Computed values

Formula  System  Theory  Remark  Core-level Ga 2p binding-energy shift (relative to its element's mean in the defect-free film) [eV]
amorphous indium gallium oxide with an atomic In:Ga ratio of 1:1  Ga atom (neighbours O at 1.95, 1.95, 1.97 and 1.97 Å; H at 1.55 Å; nearest metal In at 2.82 Å; 1.55 Å from the defect) at interstitial H (charge -1; as H on metal; nearest metals Ga at 1.5 Å, In at 2.0 Å, In at 2.8 Å, Ga at 3.1 Å and In at 3.5 Å)  HSE06 ΔSCF on r2SCAN geometries  not checked against measurements; a learned potential made the glass; usually not the lowest form at this charge; without the cell's charged background, about 0.2 eV higher per unit of positive charge  -0.29
amorphous gallium zinc oxide with an atomic Ga:Zn ratio of 5:1  Ga atom (with a share of the trapped electrons; neighbours O at 1.86, 1.94 and 1.94 Å; nearest metal Ga at 2.54 Å; 4.01 Å from the defect) at interstitial H (charge -1; as a hydroxyl; nearest metals Ga at 2.3 Å, Ga at 2.3 Å, Zn at 3.0 Å, Ga at 3.0 Å and Ga at 3.1 Å)  LAK ΔSCF on r2SCAN geometries  not checked against measurements; a learned potential made the glass; the structure isn't a minimum in HSE06; metals trap two of the electrons; without the cell's charged background, about 0.2 eV higher per unit of positive charge  -0.26
amorphous indium gallium oxide with an atomic In:Ga ratio of 2:1  Ga atom (with a share of the trapped electrons; neighbours O at 1.86, 1.88 and 1.89 Å; nearest metal In at 2.86 Å; 1.56 Å from the defect) at an O vacancy (charge 0; the missing O was bonded to 2 In and 1 Ga; nearest metals Ga at 1.6 Å, In at 1.9 Å, In at 2.6 Å, Ga at 3.1 Å and In at 3.6 Å)  LAK ΔSCF on r2SCAN geometries  not checked against measurements; a learned potential made the glass  -0.61
amorphous gallium zinc oxide with an atomic Ga:Zn ratio of 1:1  Ga atom (neighbours O at 1.81, 1.82 and 1.88 Å; H at 1.60 Å; nearest metal Ga at 3.14 Å; 1.6 Å from the defect) at interstitial H (charge -1; as H on metal; nearest metals Ga at 1.6 Å, Zn at 1.7 Å, Zn at 2.7 Å, Ga at 2.7 Å and Ga at 3.2 Å)  HSE06 ΔSCF on r2SCAN geometries  not checked against measurements; a learned potential made the glass; usually not the lowest form at this charge; includes a lasting rearrangement of the glass; without the cell's charged background, about 0.2 eV higher per unit of positive charge  0.18